DFT results

With DFT (PBEsol), we obtain for Ni5In (P-62m) an elastic modulus C13 of 130.6 GPa, an elastic modulus C33 of 330.9 GPa, an elastic modulus C44 of 63.17 GPa, a largest local magnetic moment (spin contribution) of 0.366 μB, a VRH Poisson's ratio of 0.344 and an isotropic aggregate VP of 5.310 km s⁻¹.